Calculated properties

Task: estimate the HSE06-D3(BJ)//r2SCAN+rVV10 result for the etch step *Hf + *OH + HF(g) → *Hf-F + H2O(g) (HF turning OH into H2O) on hydroxylated monoclinic HfO2(001), with 7.6 bridging OH per nm² (surface unit cell of 1.06 nm²) (remark: not checked against measurements; a better way to the gas may need less; the barrier may be largely the molecule's release from another site).
Answer: overall barrier height with desorption, max(E_j − E_i) for state j after state i 0.60 eV

Q: What does BEEF-vdW on rescaled rev-vdW-DF2 geometries give for inward diffusion of N at the Ir(111) surface (1.7 N atoms/nm², from its most stable site on the surface to that up to 2.15 Å deep)?
A: The E_a (overall, without ZPE) is 2.03 eV.

Q: What does rev-vdW-DF2//r2SCAN+rVV10 give for the etch step *CoI + *I → CoI2(g) (the Co is an adatom, and takes I from the terrace) on Co(0001) with a terrace I density of 4.8 per nm² (surface unit cell of 0.84 nm²) (remark: not checked against measurements; another form of the site takes a further ligand with no barrier; other bonds change too; the open-shell product is less sure)?
A: The overall barrier height with desorption, max(E_j − E_i) for state j after state i is 3.24 eV.

Task: estimate the RPBE on rescaled rev-vdW-DF2 geometries result for subsurface O migration toward the (111) surface of Rh (weakest-bound of 6 O adatoms per supercell (10.6 atoms/nm²), from its preferred site 2.15 to 4.3 Å below the surface to its preferred subsurface site in the top 2.15 Å, others still adsorbed) (remark: not checked against measurements).
Answer: E_a (overall, without ZPE) 1.34 eV

Task: estimate the RPBE//r2SCAN+rVV10 result for the etch step (*O)3Si(CH3) + HF(g) + H2O(g) → (*O)2SiF(CH3) + *OH + H2O(g) (HF breaking the Si-O back bond, with H2O as the proton's relay) on α-cristobalite SiO2(101) slab terminated by 4.9 single Si–OH groups per nm² of surface (1.63 nm² supercell) (remark: r2SCAN+rVV10 missed its lab check on barriers; a better way to the gas may need less).
Answer: overall barrier height (greatest energy of any state above any preceding one, desorption steps included) 2.01 eV

Task: estimate the HSE06-D3(BJ)//r2SCAN+rVV10 with a CCSD(T) cluster correction result for the etch step (*Si)GeBr3 + H(g) → *Si• + GeHBr3(g) (H• breaking the last Ge-Si back bond, from the Ge side) on Si(111) with one H on each top Si atom (surface unit cell of 1.15 nm²) (remark: this method missed its lab check on barriers; its electronic state is in doubt; semilocal DFT tends to lower or remove radicals' barriers; the saddle covers only a later part of the step).
Answer: overall barrier height with desorption, max(E_j − E_i) for state j after state i 0.51 eV

Task: estimate the BEEF-vdW on rescaled rev-vdW-DF2 geometries result for subsurface O migration toward the (110) surface of W (1.8 O atoms/nm², from its most stable site 2.15 to 4.3 Å deep to that on the surface).
Answer: E_a (overall, without ZPE) 0.57 eV

Q: What does RPBE on rescaled rev-vdW-DF2 geometries give for inward diffusion of N at the Si-terminated C54-TiSi2(111) surface (axes a < b < c, 1.5 N atoms/nm², from its most stable site on the surface to that up to 2.15 Å deep) (remark: not checked against measurements; the clean surface is partly reconstructed)?
A: The E_a (overall, without ZPE) is 1.17 eV.